Simulation summary

Gd₄Pt₃Tl₄ (P-43m) by r2SCAN -> density 11.42 g/cm³, energy above competing phases 156 meV/atom, cohesive energy 4.42 eV/atom, states at Fermi level 0.73 per eV per atom
Li₂NiN (P6/mmm) by r2SCAN -> formation energy -0.38 eV per atom
OsBe3 (I4/mmm) by r2SCAN -> net magnetic moment 0.00 μB per atom
NbIn₈S (P-3m1) by r2SCAN -> formation energy -0.17 eV per atom
BaLuCuSe₃ (Cmcm) by HSE06 -> calculated least direct gap 2.08 eV
Ag₂RaSnS₄ (I-42m) by r2SCAN -> formation energy -0.90 eV per atom
Sn₂Mo₃O₈ (R3m) by r2SCAN+rVV10 -> calculated band gap 1.28 eV
Li2V2O5(SO4) (P-3), no spin by r2SCAN+U -> volume 15.4 Å³ per atom
TaIr₃ (P6₃/mmc) by PBE -> net magnetic moment 0.00 μB per atom
Mn₂Co₂C (P4/mmm) by PBE -> largest atomic moment 3.59 μB, magnetisation 0.55 T, size of the spin polarisation at Fermi level 9 %, lead of parallel spins over the best other order -140 meV per magnetic atom
ScNi2Ga (Pnma) by PBE -> net magnetic moment 0.00 μB per atom
Ra₇Rh₂O₁₁ (I4/mmm) by PBEsol -> volume 17.9 Å³ per atom
CaNi₃Mn₄O₁₂ (Im-3) by r2SCAN+U -> volume 9.4 Å³ per atom
Cs₇Ag₃Sn₄ (P-43m) by PBE -> net magnetic moment 0.00 μB per atom
Al2Ge2O7 (C2/c) by r2SCAN -> net magnetic moment 0.00 μB per atom
NaPbF₃ (R3c) by r2SCAN -> formation energy -2.70 eV per atom
Co2V3O5(OH)3 (R3) by r2SCAN -> volume 9.3 Å³ per atom
NaB2H7 (P21212) by r2SCAN -> net magnetic moment 0.00 μB per atom
LiFe₂NbO₆ (Fdd2) by r2SCAN -> formation energy -2.12 eV per atom
WReB (C2/m) by r2SCAN -> density 17.62 g/cm³, cohesive energy 7.41 eV/atom, states at Fermi level 0.47 per eV per atom
KFe₄O₇ (P312), element: K by derived from the filling of voids (a learned potential's choice of filling) -> capacity on filling it with K 65 mAh/g
Ba₂GdBiO₆ (R-3) by r2SCAN (remark: the magnetic order is undecided) -> largest atomic moment 6.83 μB, magnetisation 0.00 T, lead of parallel spins over the best other order 0.0 meV per magnetic atom
copper silver selenide (AgCuSe) (P2₁2₁2₁) by HSE06 -> calculated least direct gap 0.20 eV
Lu₂Hf₅O₁₃ (C2) by HSE06 -> volume 11.8 Å³ per atom